Formula	Symmetry	Case	Theory	Remark	Result
tetragonal CaCu2O2	I41/amd, No. 141	-	DFT (r2SCAN)	-	mean electron effective mass 0.26 electron masses
sphalerite (ZnS)	-	(110)-oriented surface, film 5.7 angstroms in thickness	DFT (r2SCAN)	-	surface energy 0.59 J/m²
hexagonal PbMg2S3O12	P63/m, No. 176	-	SevenNet-l3i5 (machine-learned potential)	-	formation energy -1.79 eV per atom
monoclinic BiGaO3	C2/m, No. 12	-	DFT-PBE	-	lattice constant a 12.34 Å; lattice constant b 3.241 Å; lattice constant c 7.169 Å; density 7.860 g/cm³; mean distance to the nearest neighbour 2.049 Å; β of the conventional cell 105.7 °
(001)-oriented monoclinic ordered Hf0.5Ti0.5O2 surface	P2/c, No. 13	film 5.1 angstroms in thickness	DFT (r2SCAN)	-	surface energy 1.25 J/m²
LiAlBr4	Cmmm	(100) surface, 12.6 Å film	DFT-PBEsol	-	mean distance to the nearest neighbour 2.459 Å; distance between the film's outermost nuclei 11.69 Å; shortest distance between two atoms 2.358 Å
GeSiO4	P21	-	DFT-PBEsol	-	volume 14.6 Å³ per atom
monoclinic ordered PtGe0.5Si0.5	P21/m, No. 11	-	PET-OMAD-S (machine-learned potential)	without LO-TO splitting	highest zone-center phonon frequency 380 cm⁻¹
tetragonal TiNbC2	P4/mmm, No. 123	-	DFT (r2SCAN)	-	density of states within about 0.4 eV of the Fermi level 0.281 states/eV per atom
rhombohedral Ba3TaNbO8	R3m, No. 160	-	SevenNet-l3i5+D3(BJ) (machine-learned potential)	-	volume 17.7 Å³ per atom
ScIn2Al3N6	P3m1	Zn substituting for In (site 1 of 2), 1 in 6	DFT-PBEsol	-	substitution energy 0.67 eV
TiNbO4	Pnc2	(010) surface, 9.3 Å film	DFT-PBE	-	net magnetic moment 0.00 μB per atom
trigonal ZrNb3Si2C6	P3m1, No. 156	N on the C site (N_C) (site 5 of 6), 16.7% N doping	DFT-PBE	-	density of states within about 0.4 eV of the Fermi level 0.429 states/eV per atom
MgH2O2	-	Li substituting for Mg in a sheet, 1 in 7	DFT (r2SCAN)	-	net spin moment of the cell 1 μB; largest spin moment on one atom 0.099 μB
orthorhombic ordered W0.5Mo0.5S2	Pmmn, No. 59	ultrathin sheet, 1 monolayer	r2SCAN+D3(BJ)	-	mean electron effective mass 0.38 electron masses
monoclinic Bi3SbTe6	Pm, No. 6	ultrathin sheet, 1 monolayer	PET-MAD-S 1.6+D3(BJ) (machine-learned potential)	-	cleavage energy 0.34 J/m²